1. beta-cristobalite SiO$_{2}$ [I-42d, no. 122]: LDA electron effective mass 1.88 mₑ; vs measured: SiO2 (amorphous): electron mass 0.5 m_e (film, tunnelling effective mass, thermally grown thin oxide, Fowler-Nordheim tunnelling)
2. orthorhombic PbSnS$_{2}$ [Amm2, no. 38], biaxial ε$_{∥}$ = +1%, (001) plane: optB88-vdW electron effective mass 0.22 mₑ
3. ordered Sn<sub>0.5</sub>Ge<sub>0.5</sub>Sc<sub>2</sub>Te<sub>4</sub> [No. 160]: HSE06 (remark: doubtful) electron effective mass 0.76 mₑ
4. Sr2SnBr8 [C2/m]: PBEsol (remark: doubtful) electron effective mass 0.69 mₑ